First-principles data

Formula & Symmetry & Case & observed & Method & Remark & Surface energy [J/m²] \\
\hline
ordered W0.5Mo0.5Si2 (010) & Cmmm & film thickness 7.9 Å & - & DFT-PBEsol & doubtful: it includes the strain energy of another functional's geometry & 2.7 \\
MnP-type IrSi & Pnma & (100) surface, 11.1 Å film & - & DFT-PBEsol & doubtful: it includes the strain energy of another functional's geometry & 2.8 \\
LuNi2B2C & I4/mmm & (100) surface, 5.1 Å film & - & MS2 & doubtful: it includes the strain energy of another functional's geometry & 2.6 \\
CoAgAl2 & P4/mmm & (110) surface, 6.0 Å film & - & DFT-PBEsol & - & 1.7 \\
BaSrRuO4 & I4mm & (100) surface, 7.8 Å film & - & DFT-PBEsol & - & 1.0 \\
Pb3SSe2 (11-20) & P-3m1 & film thickness 6.5 Å & - & DFT-PBEsol & doubtful: it includes the strain energy of another functional's geometry & 0.7 \\
barium phosphide Ba2P & R-3m & (10-11) face, film thickness 15.6 Å & - & SevenNet-0 (machine-learned potential) & - & 0.3 \\
B20 AlPt (001) & P213 & film thickness 4.9 Å & - & MEAM (force field) & doubtful & 1.2 \\
ordered Sn0.5Ge0.5O2 (010) & P21/c & film thickness 9.4 Å & - & rigid-ion Morse (force field) & - & 2.1 \\
C54 TiSi2 & Fddd & (100) surface, 4.8 Å film & - & DFT-PBEsol & doubtful: it includes the strain energy of another functional's geometry & 2.2 \\
In3PAsSb & Imm2 & (100) surface, 10.9 Å film & - & LAK & doubtful: it includes the strain energy of another functional's geometry & 0.5 \\
GeSi2C2Sn (010) & Cm & film thickness 6.9 Å & - & vdW-DF-C09 & doubtful: it includes the strain energy of another functional's geometry & 1.6 \\
ordered Mg0.5Zn0.5Se (11-20) & P3m1 & film thickness 10.2 Å & - & PET-OMAD-S (machine-learned potential) & - & 0.4 \\
rock-salt ScN & Fm-3m & (001) surface, 13.6 Å film & - & DFT-PBE & - & 1.2 \\
W2Mo5 & C2/m & (001) surface, 10.5 Å film & - & EAM (force field) & - & 2.6 \\
lead tin selenide Pb4SnSe5 & R-3m & (11-20) face, film thickness 4.3 Å & - & BLYP & doubtful: it includes the strain energy of another functional's geometry & 0.0 \\
delta′-Ti2N (001) & - & film thickness 11.0 Å & - & SevenNet-0 (machine-learned potential) & - & 1.9 \\
ordered NbAs0.5P0.5 (010) & Pc & film thickness 9.6 Å & - & DFT-PBEsol & - & 2.2 \\
strontium chromium nitride Sr3CrN3 & P63/m & (0001) face, film thickness 5.2 Å & - & PET-OMat-S (machine-learned potential) & - & 0.4 \\
ordered Mg0.5Zn0.5O (11-20) & R-3m & film thickness 6.1 Å & - & DFT-PBE & - & 1.6 \\
fluorite-type CuAl2 (110) & - & film thickness 4.1 Å & - & DFT-PBEsol & - & 1.4 \\
yttrium bismuth oxide Y2BiO2 & I4/mmm & (101) face, film thickness 11.1 Å & - & DFT (LDA) & doubtful: it includes the strain energy of another functional's geometry & 1.1 \\
vanadium ruthenium cobalt silicide V2RuCoSi2 & Pmn21 & (100) face, film thickness 3.7 Å & - & DFT-PBE & - & 2.3 \\
zirconium nickel silicide ZrNiSi2 & Pmn21 & (100) face, film thickness 9.6 Å & - & DFT-PBE & doubtful: it includes the strain energy of another functional's geometry & 1.3 \\
In & Fm-3m & (311) surface, 9.7 Å film & In (I4/mmm): mean surface energy 0.63 J/m² (generally measured just below the melting point) & PET-OMAD-S (machine-learned potential) & - & 0.5 \\
ordered Cd0.5Hg0.5S (100) & Pmn21 & film thickness 8.5 Å & - & PET-MAD-S 1.6+D3(BJ) (machine-learned potential) & - & 0.4 \\
magnesium tantalum oxide MgTa2O6 & P42/mnm & (001) face, film thickness 18.4 Å & - & DFT-PBEsol & - & 2.2 \\
In3Al2As2Sb3 & Imm2 & (100) surface, 8.9 Å film & - & DFT-r2SCAN & doubtful: it includes the strain energy of another functional's geometry & 0.5 \\
monoclinic CoGe & C2/m & (100) surface, 17.4 Å film & - & DFT-PBEsol & doubtful: it includes the strain energy of another functional's geometry & 2.1 \\
Co2Cu & P2/m & (001) surface, 18.2 Å film & - & MACE-MPA-0 (machine-learned potential) & - & 1.5 \\
AgPS3 & C2/m & (010) surface, 6.7 Å film & - & RPBE & doubtful: it includes the strain energy of another functional's geometry & 0.0 \\
manganese vanadium phosphide MnVP2 & Pmn21 & (010) face, film thickness 15.8 Å & - & DFT-PBEsol & doubtful & 2.7 \\